Computed values

[r2SCAN] tetragonal Ru₂Si₃: average ħω_LO = 33 meV
[r²SCAN+rVV10 and r²SCAN] ordered Sr₃Sb₀.₅P₁.₅ [P2₁/m, no. 11]: average ħω_LO = 27 meV
[r2SCAN] Al3BC3 [P63/mmc]: average ħω_LO = 73 meV
[r²SCAN+rVV10 and r²SCAN] MgPSeS₂ [C2/m, no. 12]: average ħω_LO = 41 meV
[r2SCAN] Sr₂CdUO₆ [P2₁/c, no. 14]: average ħω_LO = 53 meV
[r2SCAN] LaYCu₂O₂S₂ [P4mm, no. 99]: average ħω_LO = 40 meV
[r2SCAN] SrMg₂CrN₄ [Pmn2₁, no. 31]: average ħω_LO = 70 meV
[r²SCAN+rVV10 and r²SCAN] RbTbS2 [R-3m]: average ħω_LO = 35 meV
[r2SCAN] Sr₂BiInO₆ [P2₁/c, no. 14]: average ħω_LO = 52 meV
[r2SCAN] stannite Cu₂ZnSiS₄ [I4̄2m, no. 121]: average ħω_LO = 39 meV
[r²SCAN+rVV10 and r²SCAN] Ca₃Sb₂ [P3̄m1, no. 164]: average ħω_LO = 24 meV
[r2SCAN] luzonite Ga₀.₇₅Al₀.₂₅As [P4̄3m, no. 215]: average ħω_LO = 37 meV
[r2SCAN] MgScRhO₄ [Imma, no. 74]: average ħω_LO = 67 meV
[r2SCAN] Ag₂CdSiSe₂S₂ [C2, no. 5]: average ħω_LO = 26 meV
[r²SCAN+rVV10 and r²SCAN] SrSc₂Te₄ [Pnma, no. 62]: average ħω_LO = 26 meV
[r2SCAN] KTb2CuS4 [Cmcm]: average ħω_LO = 32 meV
[r2SCAN] Y₂Hf₂O₅S₂ [I4/mmm, no. 139]: average ħω_LO = 61 meV
[r²SCAN+rVV10 and r²SCAN] BaZrS₃ [Pm3̄m, no. 221]: average ħω_LO = 36 meV
[r²SCAN+rVV10 and r²SCAN] AlPS4 [I222]: average ħω_LO = 57 meV
[r2SCAN] ordered ZnSe₀.₂₅S₀.₇₅ [P4̄3m, no. 215]: average ħω_LO = 39 meV
[r2SCAN] Ba₃Ca₂Si₂N₆ [C2/c, no. 15]: average ħω_LO = 48 meV
[r2SCAN] LiIn(CN₂)₂ [Pbcn, no. 60]: average ħω_LO = 53 meV
[r2SCAN] La₂YSbO₇ [Imma, no. 74]: average ħω_LO = 60 meV
[r2SCAN] Cu2B2SeS3 [C2]: average ħω_LO = 61 meV